DFT results

## Al5P2As3 [I-4m2], (100) surface, 4.0 Å film
r2SCAN meta-GGA results
γ<sub>surf</sub>: 0.74 J/m2

## BeTe (beryllium telluride) [F-43m], (110) facet, 6.0 Å slab
DFT-LDA results
remark: doubtful: it includes the strain energy of another functional's geometry
γ<sub>surf</sub>: 0.75 J/m2

## TiW(100) [P2<sub>1</sub>/m], 10.9 Å slab
DFT-LDA results
remark: doubtful: it includes the strain energy of another functional's geometry
γ<sub>surf</sub>: 2.78 J/m2

## ordered Sr<sub>0.5</sub>Ca<sub>0.5</sub>H<sub>2</sub>(010) [Pmc2<sub>1</sub>], 20.8 Å slab
BLYP+D3(BJ) results
γ<sub>surf</sub>: 1.03 J/m2